compound; symmetry; system; theory; result
(110) tetragonal GaHf₅Mn₄ surface; P4/mmm; 8.9 Å thick film; DFT-HSE06; "density of states within about 0.2 eV of the Fermi energy 0.563 states/eV per atom; spin polarisation of the electronic states near the Fermi level -7.44 %; largest on-site spin moment 3.987 μ_B"
K2SrNiN6O12; Fm-3; neutral N vacancy, 44-atom cell, from the pure elements; DFT-r2SCAN; formation enthalpy 1.20 eV